[LDA] Co3CuS8 in R-3: DOS within ~0.4 eV of EF = 0.562 states/eV per atom
[LDA] Y2Sc4Sn3O2 in I4/mmm: DOS within ~0.4 eV of EF = 0.540 states/eV per atom
[HSE06] BaSr2RhO5 in Immm, In substituting for Rh, 1 in 4: DOS within ~0.4 eV of EF = 0.060 states/eV per atom, DOS spin polarization near EF = -97.27 %, M_tot per cell = 4 μ_B, largest atomic spin magnetic moment = 1.096 μ_B
[LDA] BaMnRhP2 in I-4m2, neutral P-on-Mn antisite, 25-atom cell: DOS within ~0.4 eV of EF = 0.583 states/eV per atom
[HSE06] eta2-AlCu, Bi on the Al site (next to 5 Al and 6 Cu), 1 out of 15: DOS within ~0.4 eV of EF = 0.210 states/eV per atom
[SOGGA11] MgSc4Ag5 in P4/mmm, neutral vacancy on the Ag sublattice (site 2 of 3), supercell size: 40 atoms: DOS within ~0.4 eV of EF = 0.835 states/eV per atom
[HSEsol] ZrInTe in P4/nmm, P on the Te site, 1 out of 8: DOS within ~0.4 eV of EF = 0.378 states/eV per atom
[BLYP] ordered HfTa0.5Nb0.5C2 in I4/mmm, Cl on the C site (next to 4 Hf, 1 Nb and 1 Ta), 1 out of 16: DOS within ~0.4 eV of EF = 0.285 states/eV per atom
[r²SCAN] Y8SbTe4Se3 in R-3m, S substituting for Te (site 1 of 2), 1 in 8: DOS within ~0.4 eV of EF = 0.439 states/eV per atom
[r²SCAN] Y2Fe3Al in P6_3/mmc, neutral H interstitial defect, supercell size: 36 atoms: DOS within ~0.4 eV of EF = 1.015 states/eV per atom, DOS spin polarization near EF = -45.10 %, M_tot per cell = 34.11 μ_B, largest atomic spin magnetic moment = 2.607 μ_B
[rev-vdW-DF2] ordered CaCuP0.5As0.5 in P-6m2, neutral vacancy on the P sublattice, supercell size: 24 atoms (remark: doubtful): DOS within ~0.4 eV of EF = 0.243 states/eV per atom
[optB88-vdW] ZrPt3Se5Te3 in P3m1: DOS within ~0.4 eV of EF = 0.334 states/eV per atom